{"compound": "Ba-Ca-Ni compound BaCaNi", "space_group": "P21/m", "method": "r2SCAN+rVV10", "ħω_p [eV]": 1.88, "Fermi velocity vF (rms) [×10⁵ m/s]": 2.89, "ρλ [×10⁻¹⁶ Ω m²]": 44.4, "ωp,min [eV]": 1.76, "maximum Drude plasma frequency [eV]": 2.02, "electrical resistivity times electron mean free path (ρ·λ) for transport along the best axis [×10⁻¹⁶ Ω m²]": 38.5}
{"compound": "V-Mo-Cr compound V3Mo2Cr2", "space_group": "C2/m", "method": "DFT-r2SCAN", "minimum Mo–Cr interatomic distance [Å]": 2.58, "minimum V–Mo interatomic distance [Å]": 2.59, "distance between nearest vanadium atoms [Å]": 2.60}
{"compound": "sodium yttrium uranium selenide (Na3Y2USe6)", "space_group": "C2/m", "method": "DFT-HSE06", "calculated direct gap Eg^dir [eV]": 1.16}
{"compound": "Y6Si2TeSe3", "space_group": "C2/m", "method": "DFT-HSE06", "calculated SOC-corrected band gap [eV]": 0.00}
{"compound": "C16H28N2O16S2", "space_group": "P-1", "method": "r2SCAN+rVV10 shifted to the HSE06 gap", "direct-transition absorption onset at α = 1 × 10⁴ cm⁻¹ [eV]": 4.13, "calculated E_onset − Eg [eV]": 0.10, "direct-transition absorption onset at α = 10 × 10⁴ cm⁻¹ [eV]": 4.25, "absorption coefficient at 589 nm from direct transitions [per μm]": 0.00, "ideal PCE at 0.5 μm absorber thickness (direct transitions only) [%]": 0.0}
{"compound": "Sc2ZrNi4Ge2Si2", "space_group": "Immm", "method": "DFT-r2SCAN", "minimum Ni–Si interatomic distance [Å]": 2.31, "minimum Ni–Ge interatomic distance [Å]": 2.39, "minimum Sc–Ge interatomic distance [Å]": 2.77, "minimum Zr–Si interatomic distance [Å]": 2.78}
{"compound": "Ba4Ge3S9Cl2", "space_group": "P63", "method": "r2SCAN+rVV10", "in-plane (ab) hole effective mass [m0]": 10, "hole effective mass along the c axis [m0]": 5.8}
{"compound": "potassium neptunium tin selenide (K2NpSnSe4)", "space_group": "P2/m", "method": "r2SCAN+rVV10", "Np spin moment magnitude (with SOC) [Bohr magnetons]": 2.96}
{"compound": "Y-Mg-Pt-Al compound Y3Mg3PtAl2", "space_group": "P-62m", "method": "DFT-r2SCAN", "remark": "metallic, and in good metals electrons carry most of the heat", "B/G": 1.76, "longitudinal acoustic velocity [km/s]": 5.01, "transverse acoustic velocity [km/s]": 2.85, "Debye-averaged speed of sound [km/s]": 3.17, "Debye temperature [K]": 332, "minimum lattice thermal conductivity κ_min [W/m-K]": 0.74}
{"compound": "calcium nickel phosphide (CaNi4P2)", "space_group": "R-3m", "method": "DFT-r2SCAN", "mean Bader charge on calcium atoms [e]": 1.40, "mean Bader charge on nickel atoms [e]": 0.02, "mean Bader charge on phosphorus atoms [e]": -0.75}
{"compound": "inverse Heusler Fe2NiSi", "method": "DFT-r2SCAN", "3d-projected electron count per Fe site in the occupied bands": 6.8, "occupied Fe 3d band center relative to the Fermi level [eV]": -2.91, "3d-projected electron count per Ni site in the occupied bands": 8.9, "occupied Ni 3d band center relative to the Fermi level [eV]": -2.95, "3p-projected electron count per Si site in the occupied bands": 3.3, "occupied Si 3p band center relative to the Fermi level [eV]": -5.00}
{"compound": "yttrium gold antimonide (Y5AuSb2)", "space_group": "Pnma", "method": "r2SCAN+rVV10", "total DOS at the Fermi energy calculated with SOC [per eV per atom]": 0.76}
{"compound": "BaSrYBiO6", "space_group": "P222", "method": "DFT-r2SCAN", "volumetric mass density [g cm⁻³]": 6.66}
{"compound": "NaSnClF2", "space_group": "P21/m", "method": "DFT-r2SCAN", "minimum Sn–F interatomic distance [Å]": 2.07, "minimum Na–F interatomic distance [Å]": 2.30, "minimum Na–Cl interatomic distance [Å]": 2.76}
{"compound": "Ca-Ni-Bi compound CaNiBi2", "space_group": "P4/nmm", "method": "r2SCAN+rVV10", "real part ε1 of the complex permittivity for 633 nm light": -7.8, "absorptive part ε2 of the complex permittivity for 633 nm light": 8.6}
{"compound": "Ge5AsTe4", "space_group": "I4/mmm", "method": "r2SCAN+rVV10", "width of the hyperbolic region [eV]": 0.09, "average imaginary part of the interband relative permittivity (800–2500 nm)": 54}
{"compound": "Gd5O4(SeO3)2Cl3", "space_group": "C2/m", "method": "DFT-HSE06", "calculated bandgap energy [eV]": 5.35}
{"compound": "SrSiAs2", "space_group": "I-42d", "method": "r2SCAN+rVV10", "me* (∥ ab) [m0]": 0.41, "electron effective mass along [001] [m0]": 0.51}
{"compound": "BaB4Se7", "space_group": "Pmn21", "method": "DFT-r2SCAN", "volume [Å3/atom]": 19.9}
{"compound": "BiCuO2", "space_group": "Immm", "method": "DFT-r2SCAN", "remark": "elastically unstable", "stiffness matrix element C11 [GPa]": 96.3, "stiffness matrix element C12 [GPa]": 46.2, "stiffness matrix element C13 [GPa]": 64.0, "stiffness matrix element C22 [GPa]": 137, "stiffness matrix element C23 [GPa]": 12.7, "stiffness matrix element C33 [GPa]": 185}
{"compound": "titanium nickel gallium carbide (Ti3NiGa2C)", "space_group": "Fd-3m", "method": "DFT-r2SCAN", "CIELAB lightness L*": 75, "redness (a*)": 3, "b* coordinate in CIELAB colour space": 4, "C* value in CIELAB color space": 5}
{"compound": "lithium aluminum sulfide (Li5AlS4)", "space_group": "P21/m", "method": "r2SCAN shifted to the HSE06 gap", "direct-transition absorption onset at α = 1 × 10⁴ cm⁻¹ [eV]": 5.14, "calculated E_onset − Eg [eV]": 0.46, "direct-transition absorption onset at α = 10 × 10⁴ cm⁻¹ [eV]": 5.57, "absorption coefficient at 589 nm from direct transitions [per μm]": 0.00, "ideal PCE at 0.5 μm absorber thickness (direct transitions only) [%]": 0.0}
{"compound": "Zr-Mo-Cr compound ZrMoCr4", "space_group": "F-43m", "method": "DFT-r2SCAN", "electric field gradient (EFG) Vzz at zirconium nuclei [×10²¹ V/m²]": 0.83, "zirconium electric field gradient (EFG) asymmetry parameter": 0.57, "Zr quadrupolar coupling constant CQ (absolute value) [MHz]": 3.51, "highest nuclear quadrupole resonance frequency of zirconium [MHz]": 0.997, "electric field gradient (EFG) Vzz at molybdenum nuclei [×10²¹ V/m²]": -1.09, "molybdenum electric field gradient (EFG) asymmetry parameter": 0.01}
{"compound": "C3H10Mn2N2Se2", "space_group": "Cmc21", "method": "r2SCAN+rVV10", "minimum N–H interatomic distance [Å]": 1.02, "minimum H–C interatomic distance [Å]": 1.09, "minimum N–Mn interatomic distance [Å]": 2.17, "minimum Mn–Se interatomic distance [Å]": 2.48}